Simulation summary

formula, symmetry, system, theory, remark, result
BaPt2Zn2, I4/mmm, +1.12% shear strain between [100] and [001], DFT-PBEsol, -, electronic DOS in a window of about ±0.2 eV centered on the Fermi energy 0.379 states/eV per atom; energy difference ΔE with respect to the unstrained lattice 0.289 meV per atom; shear stress τ 0.400 GPa
Zn₃CuTe₄, "P-43m, #215", +2% (110) biaxial strain, PBEsol+D3(BJ), "doubtful: the k-mesh, or the interpolation on it, may be too coarse", electronic DOS in a window of about ±0.2 eV centered on the Fermi energy 0.489 states/eV per atom
L11 CuPt, "R-3m, #166", +4.5% (11-20) biaxial strain, DFT (LDA), -, electronic DOS in a window of about ±0.2 eV centered on the Fermi energy 0.468 states/eV per atom; average electron speed at the Fermi level 7.122 10⁵ m/s
Al₂Mg₆N, "Fm-3m, #225", using the Mg₆In₂N cell parameters, rev-vdW-DF2, -, electronic DOS in a window of about ±0.2 eV centered on the Fermi energy 0.461 states/eV per atom